- non-polar orthorhombic (Pbcn) HfO2 with N on 3.12% of the anion sites and compensating vacancies on 1.56% of the O sites, constrained to polar-phase (001) (ε$_{biaxial}$ = -2%), own most stable orientation, Hf$_{32}$O$_{61}$N$_2$ per cell: r2SCAN+rVV10 effective number of nearest neighbors of Hf 5.7, mean bond length of hafnium atoms 2.073 Å, effective number of nearest neighbors of O 2.9, mean bond length of oxygen atoms 2.076 Å, effective number of nearest neighbors of N 2.8, mean bond length of nitrogen atoms 2.012 Å
- Hf$_{0.5}$Zr$_{0.5}$O$_2$ in space group Pca2₁ (No. 29), Hf$_{16}$Zr$_{16}$O$_{64}$ SQS supercell, one configuration, matched to the polar phase's (101) plane at -1% biaxial strain, own lowest-energy orientation: r2SCAN+rVV10 effective number of nearest neighbors of Hf 6.8, mean bond length of hafnium atoms 2.126 Å, effective number of nearest neighbors of Zr 6.8, mean bond length of zirconium atoms 2.139 Å, effective number of nearest neighbors of O 3.4, mean bond length of oxygen atoms 2.131 Å